A freestanding sheet of ordered BiSbTe$_{1.5}$Se$_{1.5}$ was studied in PBEsol+D3 (remark: doubtful: it includes the strain energy of another functional's geometry), where its mixing energy relative to isostructural BiSbTe$_{3}$ and BiSbSe$_{3}$ sheets equals 18.24 meV/atom.